Simulation summary

Al(C2H5)(acac) adsorbed on Al/Cu-terminated θ-CuAl2(101), acac: acetylacetonate; rev-vdW-DF2; largest Al-O bond length inside the adsorbate 1.87 Å; largest C-O bond length inside the adsorbate 1.48 Å